DFT results

tantalum pentoxide, (010) film, ca. 13 Å thick / GGA-PBEsol / unit cell dimension a: 3.848 angstrom / unit-cell edge length b: 3.875 angstrom / average nearest-neighbor distance: 1.923 angstrom / height difference Δz between the highest and lowest atoms: 10.99 angstrom
ScAlPAs (space group Pmn21) / GGA-PBEsol / unit cell dimension a: 4.088 angstrom / unit-cell edge length b: 7.734 angstrom / lattice parameter c: 5.614 angstrom / mass density: 3.327 g cm⁻³ / average nearest-neighbor distance: 2.437 angstrom / separation of the closest pair of atoms: 2.352 angstrom